atomic H adsorbed on α-cristobalite SiO2(101) with 4.9 Si-CH3 per nm², coverage 0.61 per nm², reacted: CH4 (with CH3 from the surface, unbound) | RPBE-D3//r²SCAN+rVV10 (remark: not checked against measurements; other products may be lower) | reactive adsorption energy from the gas (negative if exothermic): -0.77 eV
SiH4 adsorbed on the bare (110) facet of Cu, coverage 0.93 per nm², reacted: split into SiH3 (on Cu) and H (on Cu), 1 Si-H bond opened | RPBE (remark: the same calculation in r2SCAN+rVV10 missed its lab check; other products may be lower) | reactive adsorption energy from the gas (negative if exothermic): -0.49 eV
SiH3(NiPr2) on O-precovered Ru(0001) (quarter monolayer, hcp hollows, 2×2 periodicity), coverage 0.99 per nm², reacted: split into SiC6H14N (on O and Ru) and 3 × H (on Ru), 3 Si-H bonds opened | rev-vdW-DF2 (remark: not checked against measurements; other products may be lower) | reactive adsorption energy from the gas (negative if exothermic): -3.33 eV
PCl3 adsorbed on the hydroxylated (0001) surface of α-Al2O3, with 15.3 bridging OH groups per nm², coverage 0.73 per nm², reacted: split into PCl2 (on O) and HCl (with H from the surface, unbound), 1 P-Cl bond opened | ωB97M-V//r²SCAN+rVV10 (remark: not checked against measurements; other products may be lower) | reactive adsorption energy from the gas (negative if exothermic): -1.04 eV
acetylacetone (enol) adsorbed on Si(110), with one H on each top Si atom, coverage 0.80 per nm², reacted: C5H9O2 (with H from the surface, on Si), 1 C-H bond opened and 1 C-H bond formed | rev-vdW-DF2//r²SCAN+rVV10 (remark: not checked against measurements; other products may be lower) | reactive adsorption energy from the gas (negative if exothermic): -0.93 eV
XeF2 on Ir(111) bearing a (2×2) quarter layer of O at fcc sites, coverage 0.98 per nm², reacted: split into Xe (on Ir) and 2 × F (on Ir), 2 Xe-F bonds opened | rev-vdW-DF2 (remark: not checked against measurements; other products may be lower) | reactive adsorption energy from the gas (negative if exothermic): -3.90 eV
Hf(MeCp)2Me(OMe) adsorbed on bare α-MoO3(010), coverage 0.77 per nm², reacted: split into HfC13H17O (on O) and CH3 (on O), 1 Hf-C bond opened | rev-vdW-DF2//r²SCAN+rVV10 (remark: not checked against measurements; electrons probably enter the slab's conduction band, so it's sensitive to the cell and method; other products may be lower) | reactive adsorption energy from the gas (negative if exothermic): -1.73 eV
Mo(NtBu)2(NMe2)2 adsorbed on bare Mo(110), coverage 0.65 per nm², reacted: split into MoC10H24N3 (on Mo) and C2H6N (on Mo), 1 Mo-N bond opened | r²SCAN+rVV10 (remark: this method missed its lab check; other products may be lower) | reactive adsorption energy from the gas (negative if exothermic): -5.98 eV
SiMe3(NMe2) adsorbed on hydroxylated anatase TiO2(001), with 4.7 terminal OH per nm², coverage 0.78 per nm², reacted: SiC5H16N (with H from the surface, unbound) | ωB97M-V//r²SCAN+rVV10 (remark: not checked against measurements; the real surface's reconstruction is left out; other products may be lower) | reactive adsorption energy from the gas (negative if exothermic): -1.28 eV
GaEt3 adsorbed on bare Rh(111), coverage 1.01 per nm², reacted: split into GaC2H5 (on Rh) and 2 × C2H5 (on Rh), 2 Ga-C bonds opened | r²SCAN+rVV10 (remark: this method missed its lab check; other products may be lower) | reactive adsorption energy from the gas (negative if exothermic): -3.44 eV
CF2 on wurtzite ZnO(0001) hydroxylated with 5.6 bridging OH per square nanometre, coverage 0.92 per nm², reacted: split into CF (on O and Zn) and F (on Zn), 1 C-F bond opened | HSE06-D3//r²SCAN+rVV10 (remark: not checked against measurements; the slab has an unscreened polarization field; other products may be lower) | reactive adsorption energy from the gas (negative if exothermic): -3.84 eV
XeF2 adsorbed on TiN(111) with a full monolayer of NH at the next N lattice sites, coverage 1.08 per nm², reacted: split into Xe (unbound) and 2 × F (on Ti), 2 Xe-F bonds opened | r²SCAN+rVV10 (remark: not checked against measurements; an idealized termination) | reactive adsorption energy from the gas (negative if exothermic): -6.02 eV